DFT results

| Compound | Case | Method | Remark | Core-level Y 3d5/2 binding-energy shift (relative to the substrate's own line) [eV] |
|---|---|---|---|---|
| fluorinated bixbyite Y2O3(111), with 3.1 bridging F per nm² | surface Y atom (bonded to 5 O, and to S of the adsorbate; 1.4 Å below the adsorbate-free surface's top heavy atom; one of 3 alike) beside reacted EtSH (split into C2H5S (on Y) and H (on O)), coverage 0.52 per nm² | PBEsol ΔSCF on r2SCAN+rVV10 geometries | its lab check passed, but had no case like this; other products may be lower; less sure for a transition metal in a compound | 0.32 |